Computed values

C9H10N2 in P21, no. 4 | rVV10 (remark: doubtful) | hole effective mass (harmonic mean over directions) 2.998 m₀
Cd2Zn4S5Te in P3, no. 143 | GGA-PBEsol | hole effective mass (harmonic mean over directions) 0.347 m₀
C10F4N4S4 in P21/c, no. 14, on the lattice of C10H4N4S4 | HSE06+D3(BJ) (remark: doubtful) | hole effective mass (harmonic mean over directions) 2.447 m₀
BaIn2O4 in I4/mmm, no. 139, on the lattice of SrIn2O4 | rev-vdW-DF2 | hole effective mass (harmonic mean over directions) 1.356 m₀ | G_VRH 49.44 GPa | E_VRH 133.5 GPa | elastic tensor component C11 226.6 GPa | elastic tensor component C12 77.15 GPa
Ba3SrSn2O6 in P-3m1 | EV93 | hole effective mass (harmonic mean over directions) 0.918 m₀
PbCd4S5 in Imm2 | LDA | hole effective mass (harmonic mean over directions) 2.343 m₀
CO2 in P42/mnm, no. 136, at 1 GPa | r²SCAN+D3(BJ) (remark: doubtful: two programs disagree under rVV10) | hole effective mass (harmonic mean over directions) 2.778 m₀
C4H20B4Cl2N2O6 in P-1, no. 2 | rVV10 (remark: doubtful) | hole effective mass (harmonic mean over directions) 6.998 m₀
C18H16N2O4 in P-1, no. 2, at 3 GPa | rVV10 (remark: doubtful) | hole effective mass (harmonic mean over directions) 4.092 m₀
TiRuAl2 in F-43m, no. 216, +2.25% biaxial strain in the (111) plane | LDA (remark: doubtful: the gap is so narrow that the bands may be inverted) | hole effective mass (harmonic mean over directions) 0.676 m₀
CsHg2GaTe4 in I222, no. 23 | PBEsol+D3(BJ) (remark: doubtful: it relaxed to a cell whose proportions differ from the given one's by over 8%) | hole effective mass (harmonic mean over directions) 0.410 m₀
NaZnCoH6 in P312, no. 149 | GGA-PBEsol (remark: doubtful) | hole effective mass (harmonic mean over directions) 1.872 m₀
Na3NbSe2Te2 in Fmm2 | TM | hole effective mass (harmonic mean over directions) 0.515 m₀
Al4GaN5 in I-4 | mBJ | hole effective mass (harmonic mean over directions) 0.730 m₀
Y2CuAgO4 in P-6m2, no. 187 | r²SCAN (remark: doubtful) | hole effective mass (harmonic mean over directions) 4.003 m₀
post-perovskite CaPtO3 | GLLB-SC | hole effective mass (harmonic mean over directions) 2.245 m₀